First-principles data

We ran GGA-PBEsol on a (10-11)-oriented surface of Bi2Sn4P (R-3m, #166) (d_slab = 11.0 Å) and found that its surface energy per unit area is 0.49 J/m^2.
We ran PET-MAD-S 1.6 (machine-learned potential) on GaTi2C (R-3m, #166) and found that its heat of formation is -0.87 eV per atom.
When a (100)-oriented surface of CuPdBaSb2 (P4/nmm, #129) (d_slab = 4.7 Å) is calculated with HSE, the WF is 3.54 eV.
We ran r²SCAN on Mn replacing Ga (Mn_Ga) in D03 GaFe3 (site fraction 1/8) and found that its ΔE_sub is 0.13 eV.
We ran HISS on a (010)-oriented surface of Ga5Rh6Sc (Cmmm, #65) (d_slab = 6.4 Å) (remark: doubtful: it includes the strain energy of another functional's geometry) and found that its surface energy per unit area is 1.78 J/m^2.
When Cl replacing S (Cl_S) (next to 2 Cu and 2 Fe) in Fe2CuS3 (Pnma, #62) (site fraction 1/12) is calculated with GGA-PBEsol (remark: doubtful: the run may have ended in a false, metastable or unconverged electronic or spin state), the unit-cell parameter a is 5.918 Å, the unit-cell edge length b is 9.603 Å, the unit-cell parameter c is 6.328 Å, the average distance from the impurity site to the 4 nearest atoms is 2.356 Å and the lattice volume change on a per-atom basis is 2.423 %.
We ran PET-MAD-S 1.6 (machine-learned potential) on Au2GeSb (Pmmn) (remark: without LO-TO splitting) and found that its highest optical phonon frequency at Γ is 185 1/cm.
We ran GGA-PBEsol on a (010)-oriented surface of RhMg2 (Cmcm, #63) (d_slab = 13.6 Å) and found that its mean density of states in a window of roughly ±0.2 eV centred on EF is 0.323 states/eV per atom.